Calculated properties

- CH3N(CH)CH2* → CH3NCH2* + CH* on Al-terminated NiAl(100): rev-vdW-DF2 (remark: not checked against measurements) reaction energy (each species adsorbed separately) -0.54 eV
- adsorbed SiH2N(CH3)2 splitting into adsorbed N(CH3)2 and SiH2 on tetragonal MoSi2(110) with Mo/Si termination: r2SCAN+rVV10//rev-vdW-DF2 (remark: not checked against measurements) reaction energy (each species adsorbed separately) 0.00 eV
- reaction Ir(C2H4)(acac)* → Ir(acac)* + C2H4* on Ir(100), acac: acetylacetonate: rev-vdW-DF2 (remark: this method puts whole depositions too far uphill) reaction energy (each species adsorbed separately) 0.00 eV
- hydroxylated m-HfO2(-111), OH_t = 2.3 nm⁻² and OH_br = 2.3 nm⁻² (t = terminal, br = bridging), reaction O-Hf(C5H5)(NMe2)2* + O → O-HfO(C5H5)(NMe2)* + NMe2 (ligand's substitution by a radical; following O-H* + HfCp(NMe2)3 → O-Hf(C5H5)(NMe2)2* + HNMe2; the grafted Hf is bonded to two O of the surface), 1.31 nm² supercell: HSE06-D3(BJ)//r2SCAN+rVV10 (remark: not checked against measurements; other bonds change too) reaction energy (from the separated reactants to the separated products) -2.21 eV
- the reaction H2O* + Cl* → HCl* + OH* on Ru(0001) precovered with 5.9 Cl per nm², 1.02 nm² cell: optB88-vdW//rev-vdW-DF2 (remark: not checked against measurements) reaction energy (each species adsorbed separately) 1.22 eV
- SnF4(001) slab, ligand transfer F* + BCl3 → Cl* + BFCl2, which hands Cl to a top Sn atom (originally bonded to 6 F; already with 2 Cl in place of as many F), 1.65 nm² supercell: rev-vdW-DF2//r2SCAN+rVV10 (remark: not checked against measurements; the product has a lower form) reaction energy (from the separated reactants to the separated products) -0.25 eV
- AlN(10-10) passivated with a single OH on every outermost Al and a single H on every outermost N, etch step *Al + *NH2 + HBr(g) → *Al-Br + NH3(g) (HBr turning NH2 into NH3; once the site has reacted with 1 HBr), cell area 0.93 nm²: HSE06-D3(BJ)//r2SCAN+rVV10 (remark: not checked against measurements; the surface is metastable, as it has a lower form) reaction energy (from the separated reactants to the separated products) 0.18 eV
- Si0.5Ge0.5(100)-(2×1), with one H on each dimer atom, etch step (*Ge)(*Si)GeH2 → the surface without it + GeH2(g) (GeH2 leaving; once the site has reacted with 1 H2), at the Ge that starts bonded to H at 1.53, H at 1.54, Si at 2.39 and Ge at 2.43 Å, whose 2.39 Å bond breaks, whose 2.43 Å bond breaks, 1.22 nm² cell: r2SCAN+rVV10 (remark: this method missed its lab check on desorption; one random arrangement of the alloy) reaction energy (to the separated products) 4.16 eV